ScCsSe2O8 [P-3m1] | MACE-MPA-0 (machine-learned potential) | E$_{form}$ -1.68 eV atom⁻¹
cubic perovskite BaNbO$_{3}$ | r2SCAN | lattice parameter a 4.100 Å | calculated density 6.705 g/cm³ | mean NN distance 2.220 Å | minimum distance from Nb to its nearest neighbors 2.050 Å | maximum first-shell bond length around niobium 2.050 Å [observed: a = 4.085 Å (perovskite, first of two samples, powder diffraction)]
LaYScAlO6 [R3] | MACE-MPA-0+D3(BJ) (machine-learned potential) (remark: without LO-TO splitting) | ω$_{max}$(Γ) 701 1/cm
GdAg2In [Pm-3m] | mBEEF | magnetic moment 1.93 μB per atom